- MgRhSn2 (C2/m): r2SCAN energy of formation -0.43 eV per atom
- tetragonal AgSbTe<sub>2</sub> (P4/mmm): r2SCAN+rVV10 energy of formation -0.04 eV per atom [experimental value: AgSbTe2 (Fm-3m): formation enthalpy -44.5 kJ/mol (298 K, EMF)]
- tetragonal Ca<sub>15</sub>AgGe<sub>16</sub>N<sub>32</sub> (I-4): r2SCAN energy of formation -0.72 eV per atom
- Cu24Al7Pb (Fm-3m): r2SCAN energy of formation -0.11 eV per atom
- tetragonal In<sub>4</sub>As<sub>3</sub>Se (I-42m): r2SCAN+rVV10 energy of formation -0.33 eV per atom
- tetragonal WRe<sub>2</sub>N<sub>3</sub> (P4/mmm): r2SCAN energy of formation -0.21 eV per atom
- orthorhombic Zn<sub>15</sub>PdSn<sub>8</sub>O<sub>32</sub> (Cmm2): r2SCANh energy of formation -1.66 eV per atom
- trigonal SbSeCl (P-3), no spin: r2SCAN+D4 energy of formation -0.60 eV per atom
- tetragonal CsLi<sub>2</sub>Pt<sub>6</sub>In<sub>9</sub> (P4/nmm): r2SCAN energy of formation -0.51 eV per atom
- monoclinic CaMgAsN<sub>3</sub> (Cc): HSE06 energy of formation -0.59 eV per atom
- triclinic Tl<sub>13</sub>Sb<sub>5</sub>O<sub>2</sub> (P-1): r2SCAN energy of formation -0.26 eV per atom
- orthorhombic Hf<sub>7</sub>Ir<sub>2</sub>Te<sub>2</sub> (Imm2): r2SCAN energy of formation -0.69 eV per atom